Simulation summary

Within DD-PBE0 on HSE06 geometries, a pair made of a Ca atom occupying a Ga lattice site and a P atom occupying a N lattice site in alpha-GaN (charge 0, spin 1/2, about C3v symmetry, nucleus: Ga with 3 N at 1.91 to 1.95 Å and 1 P at 2.23 Å, 2.23 Å from the atom with the most spin, mean of 3 alike) (remark: the isotropic part lacks core polarization) is found to have an isotropic ⁶⁹Ga hyperfine coupling a of -51.8 MHz and an axial ⁶⁹Ga hyperfine coupling b (A∥ = a + 2b) of 1.54 MHz.